transition-state theory on PBEsol with r2SCAN+rVV10's prefactor predicts that a single iron atom on the (100) face of tantalum (remark: the same calculation in r2SCAN+rVV10 missed its lab check on barriers; functionals disagree on its spin) has an adatom hop rate per path along the easy diffusion direction at 25 °C of 3.2e-09 s⁻¹, an adatom hop rate per path along the easy diffusion direction at 100 °C of 5.8e-05 s⁻¹, an adatom hop rate per path along the easy diffusion direction at 250 °C of 4.2 s⁻¹ and an adatom hop rate per path along the easy diffusion direction at 400 °C of 2100 s⁻¹. transition-state theory on RPBE with PBEsol's prefactor gives a single titanium atom on the (110) face of vanadium (remark: the same calculation in r2SCAN+rVV10 missed its lab check on barriers; the slab's magnetism may be an artefact; only a scale, as the barrier is under 3 kT) an adatom hop rate per path along the easy diffusion direction at 25 °C of 1.9e+11 s⁻¹, an adatom hop rate per path along the easy diffusion direction at 100 °C of 3.4e+11 s⁻¹, an adatom hop rate per path along the easy diffusion direction at 250 °C of 6.7e+11 s⁻¹ and an adatom hop rate per path along the easy diffusion direction at 400 °C of 9.9e+11 s⁻¹. transition-state theory on r2SCAN+rVV10 gives a single Pb adatom on monolayer MoSe2 (remark: this method missed its lab check on barriers; the prefactor is assumed, and may be tenfold off) an adatom hop rate per path along the easy diffusion direction at 25 °C of 1e+10 s⁻¹, an adatom hop rate per path along the easy diffusion direction at 100 °C of 4.7e+10 s⁻¹ and an adatom hop rate per path along the easy diffusion direction at 250 °C of 2.9e+11 s⁻¹. transition-state theory on PBEsol gives an adsorbed Ag monomer on compressively strained Rh(111) (1.5%, biaxial) (remark: not checked against measurements; only a scale, as the barrier is under 3 kT) an adatom hop rate per path along the easy diffusion direction at 100 °C of 9.1e+10 s⁻¹, an adatom hop rate per path along the easy diffusion direction at 250 °C of 1.9e+11 s⁻¹ and an adatom hop rate per path along the easy diffusion direction at 400 °C of 3e+11 s⁻¹. transition-state theory on r2SCAN+rVV10 predicts that a single Al adatom on Cu(110) under 3% of biaxial compression (remark: not checked against measurements; the adatom is metastable, as it's lower once it enters or rearranges the surface; the prefactor is assumed, and may be tenfold off) has an adatom hop rate per path along the easy diffusion direction at 25 °C of 2.5e+10 s⁻¹, an adatom hop rate per path along the easy diffusion direction at 100 °C of 7.8e+10 s⁻¹ and an adatom hop rate per path along the easy diffusion direction at 250 °C of 2.9e+11 s⁻¹. transition-state theory on r2SCAN+rVV10 predicts that a single Na adatom on uncoated TaC(100) (remark: this method missed its lab check on barriers; the program warned about an electronic state) has an adatom hop rate per path along the easy diffusion direction at 25 °C of 1.2e+10 s⁻¹ and an adatom hop rate per path along the easy diffusion direction at 100 °C of 3e+10 s⁻¹. transition-state theory on r2SCAN+rVV10 with PBEsol's prefactor predicts that a single Si adatom on Zr(0001) (remark: this method missed its lab check on barriers; the slab's magnetism may be an artefact) has an adatom hop rate per path along the easy diffusion direction at 25 °C of 2.1e+11 s⁻¹. transition-state theory on PBEsol with r2SCAN+rVV10's prefactor predicts that a single Bi adatom on uncoated InP(110) (remark: the same calculation in r2SCAN+rVV10 missed its lab check on barriers) has an adatom hop rate per path along the easy diffusion direction at 25 °C of 2.3e+08 s⁻¹, an adatom hop rate per path along the easy diffusion direction at 100 °C of 1.3e+09 s⁻¹, an adatom hop rate per path along the easy diffusion direction at 250 °C of 1e+10 s⁻¹ and an adatom hop rate per path along the easy diffusion direction at 400 °C of 3.1e+10 s⁻¹. transition-state theory on PBEsol with r2SCAN+rVV10's prefactor predicts that a single oxygen atom on the (0001) face of osmium (remark: the same calculation in r2SCAN+rVV10 missed its lab check on barriers) has an adatom hop rate per path along the easy diffusion direction at 25 °C of 2.9 s⁻¹, an adatom hop rate per path along the easy diffusion direction at 100 °C of 990 s⁻¹, an adatom hop rate per path along the easy diffusion direction at 250 °C of 760000 s⁻¹ and an adatom hop rate per path along the easy diffusion direction at 400 °C of 3.1e+07 s⁻¹. transition-state theory on RPBE with r2SCAN+rVV10's prefactor gives a single W atom adsorbed on the Au(111) surface at a biaxial tensile strain of 1.5% (remark: not checked against measurements; the adatom is metastable, as it's lower once it enters or rearranges the surface) an adatom hop rate per path along the easy diffusion direction at 25 °C of 4.3e+10 s⁻¹ and an adatom hop rate per path along the easy diffusion direction at 100 °C of 9.6e+10 s⁻¹. transition-state theory on rev-vdW-DF2 gives an isolated Re atom adsorbed on bare α-SiO2(0001) terminated by Si–O–Si siloxane bridges (remark: the same calculation in r2SCAN+rVV10 missed its lab check on barriers; the search for paths was incomplete; the adatom is metastable, as it's lower once it enters or rearranges the surface; a saddle lies slightly off the traced path; the prefactor is assumed, and may be tenfold off; only a scale, as the barrier is under 3 kT) an adatom hop rate per path along the easy diffusion direction at 25 °C of 2.3e+12 s⁻¹, an adatom hop rate per path along the easy diffusion direction at 100 °C of 3.5e+12 s⁻¹, an adatom hop rate per path along the easy diffusion direction at 250 °C of 6.1e+12 s⁻¹ and an adatom hop rate per path along the easy diffusion direction at 400 °C of 9e+12 s⁻¹. transition-state theory on PBEsol with r2SCAN+rVV10's prefactor gives an adsorbed Pt monomer on compressively strained Mo(110) (1.5%, biaxial) (remark: not checked against measurements) an adatom hop rate per path along the easy diffusion direction at 25 °C of 110 s⁻¹, an adatom hop rate per path along the easy diffusion direction at 100 °C of 11000 s⁻¹, an adatom hop rate per path along the easy diffusion direction at 250 °C of 2.2e+06 s⁻¹ and an adatom hop rate per path along the easy diffusion direction at 400 °C of 4.1e+07 s⁻¹. transition-state theory on PBEsol predicts that Ni₁ on H-passivated diamond(111) (one H per top C atom) (remark: the same calculation in r2SCAN+rVV10 missed its lab check on barriers; it has partly or wholly broken a bond of the surface; the prefactor is assumed, and may be tenfold off) has an adatom hop rate per path along the easy diffusion direction at 25 °C of 2.8 s⁻¹, an adatom hop rate per path along the easy diffusion direction at 100 °C of 1100 s⁻¹, an adatom hop rate per path along the easy diffusion direction at 250 °C of 1e+06 s⁻¹ and an adatom hop rate per path along the easy diffusion direction at 400 °C of 4.8e+07 s⁻¹. transition-state theory on rev-vdW-DF2 with r2SCAN+rVV10's prefactor predicts that a single Ga atom adsorbed on monolayer 1T-PtS2 (remark: the same calculation in r2SCAN+rVV10 missed its lab check on barriers) has an adatom hop rate per path along the easy diffusion direction at 25 °C of 1.3e+10 s⁻¹ and an adatom hop rate per path along the easy diffusion direction at 100 °C of 3.6e+10 s⁻¹. transition-state theory on r2SCAN+rVV10 with RPBE's prefactor predicts that a single Ni self-adatom on Ni(111) under 3% biaxial compression (remark: not checked against measurements) has an adatom hop rate per path along the easy diffusion direction at 25 °C of 5e+10 s⁻¹ and an adatom hop rate per path along the easy diffusion direction at 100 °C of 1.1e+11 s⁻¹. transition-state theory on HSE06//r2SCAN+rVV10 with r2SCAN+rVV10's prefactor gives a single Ta atom adsorbed on monolayer 1T-HfS2 (remark: the same calculation in r2SCAN+rVV10 missed its lab check on barriers) an adatom hop rate per path along the easy diffusion direction at 25 °C of 1.4e-06 s⁻¹, an adatom hop rate per path along the easy diffusion direction at 100 °C of 0.0072 s⁻¹, an adatom hop rate per path along the easy diffusion direction at 250 °C of 120 s⁻¹ and an adatom hop rate per path along the easy diffusion direction at 400 °C of 27000 s⁻¹. transition-state theory on RPBE with r2SCAN+rVV10's prefactor predicts that a single tin atom on the (100) face of silver (remark: the same calculation in r2SCAN+rVV10 missed its lab check on barriers) has an adatom hop rate per path along the easy diffusion direction at 25 °C of 3100 s⁻¹, an adatom hop rate per path along the easy diffusion direction at 100 °C of 190000 s⁻¹, an adatom hop rate per path along the easy diffusion direction at 250 °C of 2e+07 s⁻¹ and an adatom hop rate per path along the easy diffusion direction at 400 °C of 2.7e+08 s⁻¹. transition-state theory on HSE06//r2SCAN+rVV10 with r2SCAN+rVV10's prefactor predicts that a single Pd adatom on uncoated AlN(10-10) (remark: the same calculation in r2SCAN+rVV10 missed its lab check on barriers) has an adatom hop rate per path along the easy diffusion direction at 25 °C of 4000 s⁻¹, an adatom hop rate per path along the easy diffusion direction at 100 °C of 230000 s⁻¹, an adatom hop rate per path along the easy diffusion direction at 250 °C of 2.3e+07 s⁻¹ and an adatom hop rate per path along the easy diffusion direction at 400 °C of 3e+08 s⁻¹. transition-state theory on PBEsol with r2SCAN+rVV10's prefactor predicts that a single Hf adatom on Ir(100) (remark: the same calculation in r2SCAN+rVV10 missed its lab check on barriers) has an adatom hop rate per path along the easy diffusion direction at 25 °C of 6.2e-10 s⁻¹, an adatom hop rate per path along the easy diffusion direction at 100 °C of 1.3e-05 s⁻¹, an adatom hop rate per path along the easy diffusion direction at 250 °C of 1.1 s⁻¹ and an adatom hop rate per path along the easy diffusion direction at 400 °C of 610 s⁻¹. transition-state theory on r2SCAN+rVV10 predicts that a single Mg adatom on Si(111), with one Cl on each top Si atom (remark: this method missed its lab check on barriers; the adatom is metastable, as it's lower once it enters or rearranges the surface) has an adatom hop rate per path along the easy diffusion direction at 25 °C of 2.2e+07 s⁻¹, an adatom hop rate per path along the easy diffusion direction at 100 °C of 2.7e+08 s⁻¹, an adatom hop rate per path along the easy diffusion direction at 250 °C of 4.7e+09 s⁻¹ and an adatom hop rate per path along the easy diffusion direction at 400 °C of 2.3e+10 s⁻¹. transition-state theory on r2SCAN+rVV10 with rev-vdW-DF2's prefactor gives Nb/β-Mo2N(001) (single adatom, clean surface) (remark: this method missed its lab check on barriers; the adatom is metastable, as it's lower once it enters or rearranges the surface; the slab's magnetism may be an artefact) an adatom hop rate per path along the easy diffusion direction at 25 °C of 36 s⁻¹, an adatom hop rate per path along the easy diffusion direction at 100 °C of 5600 s⁻¹, an adatom hop rate per path along the easy diffusion direction at 250 °C of 1.7e+06 s⁻¹ and an adatom hop rate per path along the easy diffusion direction at 400 °C of 4.1e+07 s⁻¹. transition-state theory on HSE06//r2SCAN+rVV10 with r2SCAN+rVV10's prefactor gives a single Rh adatom on monolayer WS2 (remark: the same calculation in r2SCAN+rVV10 missed its lab check on barriers) an adatom hop rate per path along the easy diffusion direction at 25 °C of 120 s⁻¹, an adatom hop rate per path along the easy diffusion direction at 100 °C of 17000 s⁻¹, an adatom hop rate per path along the easy diffusion direction at 250 °C of 4.9e+06 s⁻¹ and an adatom hop rate per path along the easy diffusion direction at 400 °C of 1.1e+08 s⁻¹. transition-state theory on RPBE with r2SCAN+rVV10's prefactor gives a single Fe adatom on Mg(0001) (remark: the same calculation in r2SCAN+rVV10 missed its lab check on barriers; only a scale, as the barrier is under 3 kT) an adatom hop rate per path along the easy diffusion direction at 25 °C of 5.2e+11 s⁻¹, an adatom hop rate per path along the easy diffusion direction at 100 °C of 6.5e+11 s⁻¹, an adatom hop rate per path along the easy diffusion direction at 250 °C of 8.3e+11 s⁻¹ and an adatom hop rate per path along the easy diffusion direction at 400 °C of 9.5e+11 s⁻¹. transition-state theory on rev-vdW-DF2 with r2SCAN+rVV10's prefactor predicts that a single Pt atom adsorbed on monolayer 1T-HfSe2 (remark: the same calculation in r2SCAN+rVV10 missed its lab check on barriers) has an adatom hop rate per path along the easy diffusion direction at 25 °C of 1600 s⁻¹, an adatom hop rate per path along the easy diffusion direction at 100 °C of 110000 s⁻¹, an adatom hop rate per path along the easy diffusion direction at 250 °C of 1.3e+07 s⁻¹ and an adatom hop rate per path along the easy diffusion direction at 400 °C of 2e+08 s⁻¹. transition-state theory on r2SCAN+rVV10 gives the W monomer on Ru(0001) with a quarter of the first-layer atoms replaced by Cu (remark: not checked against measurements; the program warned about an electronic state; the slab's magnetism may be an artefact; the added element's arrangement is assumed) an adatom hop rate per path along the easy diffusion direction at 25 °C of 9.1e-13 s⁻¹, an adatom hop rate per path along the easy diffusion direction at 100 °C of 7.6e-08 s⁻¹, an adatom hop rate per path along the easy diffusion direction at 250 °C of 0.031 s⁻¹ and an adatom hop rate per path along the easy diffusion direction at 400 °C of 39 s⁻¹. transition-state theory on PBEsol with r2SCAN+rVV10's prefactor gives a single Cl adatom on uncoated InAs(110) (remark: the same calculation in r2SCAN+rVV10 missed its lab check on barriers) an adatom hop rate per path along the easy diffusion direction at 25 °C of 1.8e+07 s⁻¹, an adatom hop rate per path along the easy diffusion direction at 100 °C of 1.7e+08 s⁻¹, an adatom hop rate per path along the easy diffusion direction at 250 °C of 2.3e+09 s⁻¹ and an adatom hop rate per path along the easy diffusion direction at 400 °C of 9.8e+09 s⁻¹. transition-state theory on rev-vdW-DF2 with r2SCAN+rVV10's prefactor gives Bi adatom on bare WC(0001), W-terminated (remark: the same calculation in r2SCAN+rVV10 missed its lab check on barriers) an adatom hop rate per path along the easy diffusion direction at 25 °C of 110000 s⁻¹, an adatom hop rate per path along the easy diffusion direction at 100 °C of 2.8e+06 s⁻¹, an adatom hop rate per path along the easy diffusion direction at 250 °C of 1.2e+08 s⁻¹ and an adatom hop rate per path along the easy diffusion direction at 400 °C of 9.1e+08 s⁻¹. transition-state theory on HSE06//r2SCAN+rVV10 with r2SCAN+rVV10's prefactor predicts that a single Y adatom on monolayer MoTe2 (remark: the same calculation in r2SCAN+rVV10 missed its lab check on barriers) has an adatom hop rate per path along the easy diffusion direction at 25 °C of 6.2e+08 s⁻¹, an adatom hop rate per path along the easy diffusion direction at 100 °C of 3.3e+09 s⁻¹, an adatom hop rate per path along the easy diffusion direction at 250 °C of 2.2e+10 s⁻¹ and an adatom hop rate per path along the easy diffusion direction at 400 °C of 6.4e+10 s⁻¹. transition-state theory on RPBE with r2SCAN+rVV10's prefactor gives a single Ga adatom on bare NiSi(010), in the setting Pnma, whose b is the shortest axis (remark: the same calculation in r2SCAN+rVV10 missed its lab check on barriers; probably depends on the cell's size; the thin slab distorts; the surface is metastable, as it has a lower form) an adatom hop rate per path along the easy diffusion direction at 25 °C of 10000 s⁻¹, an adatom hop rate per path along the easy diffusion direction at 100 °C of 510000 s⁻¹, an adatom hop rate per path along the easy diffusion direction at 250 °C of 4.3e+07 s⁻¹ and an adatom hop rate per path along the easy diffusion direction at 400 °C of 5.1e+08 s⁻¹. transition-state theory on r2SCAN+rVV10 gives a single Y adatom on Al(111) (remark: this method missed its lab check on barriers; only a scale, as the barrier is under 3 kT) an adatom hop rate per path along the easy diffusion direction at 400 °C of 1.2e+11 s⁻¹. transition-state theory on PBEsol with r2SCAN+rVV10's prefactor gives a Pt self-adatom on Pt(111) in the presence of 0.25 ML S (remark: not checked against measurements; the added element's arrangement is assumed) an adatom hop rate per path along the easy diffusion direction at 25 °C of 120 s⁻¹, an adatom hop rate per path along the easy diffusion direction at 100 °C of 14000 s⁻¹, an adatom hop rate per path along the easy diffusion direction at 250 °C of 3e+06 s⁻¹ and an adatom hop rate per path along the easy diffusion direction at 400 °C of 5.9e+07 s⁻¹. transition-state theory on rev-vdW-DF2 gives a single Zn adatom on uncoated RuAl(110) (remark: the same calculation in r2SCAN+rVV10 missed its lab check on barriers) an adatom hop rate per path along the easy diffusion direction at 25 °C of 4.8e+07 s⁻¹, an adatom hop rate per path along the easy diffusion direction at 100 °C of 4.9e+08 s⁻¹, an adatom hop rate per path along the easy diffusion direction at 250 °C of 7e+09 s⁻¹ and an adatom hop rate per path along the easy diffusion direction at 400 °C of 3e+10 s⁻¹.